crystal  system  theory  remark  potassium-39 hyperfine principal value, smallest by magnitude [MHz]  second-largest-magnitude principal hyperfine constant of ³⁹K [MHz]  principal hyperfine constant A of ³⁹K with the greatest absolute value [MHz]
α-quartz SiO2  C_O-K_i, charge 0, spin 1/2, about C1 symmetry, nucleus: K with 8 O at 2.48 to 3.01 Å, part of the defect, 4.96 Å from the atom with the most spin  HSE06  the isotropic part lacks core polarization  0.01  -0.07  -0.07